1. the aqueous cleavage of the Si-N bond of Si(NH2)2F-NHSiH3 (a cluster model of silicon nitride) by OH⁻, 4 further explicit waters, etchant at 1 mol/L, associative path: LC-ωPBE-D3(BJ)/SMD//B3LYP-D4 (remark: this method missed its lab check; in ωB97M-V/SMD it lies below a neighboring minimum, so is no barrier from that side) Gibbs energy of the third transition state relative to the separated reactants (Si-N breaks and H transfer, 25 °C) 20.3 kJ/mol